{"compound": "FeCo (110) on a KZnF3 (110) substrate", "method": "r2SCAN+rVV10", "shortest film–substrate distance [Å]": 2.10, "interface dipole [eV]": 0.0477}
{"compound": "WN (10-10) on a Ge (111) substrate, coincidence cell 3", "method": "r2SCAN+rVV10", "shortest film–substrate distance [Å]": 1.99, "interface dipole [eV]": 0.152}
{"compound": "cubic TaN (100) on a cubic HfO2 (111) substrate", "method": "r2SCAN+rVV10", "shortest film–substrate distance [Å]": 2.03, "interface dipole [eV]": -0.704}
{"compound": "Pb2ZrTiO6 (110) [perovskite (100)] on a CaMg2Sb2 (0001) substrate", "method": "r2SCAN+rVV10", "shortest film–substrate distance [Å]": 2.02}